First-principles data

- P6₃/mmc La(0001)/Pm3̄m CsPbF₃(100) interface, coincidence cell 2: r2SCAN+rVV10 (remark: this method failed a lab check: work of separation) work of separation 1.31 J/m²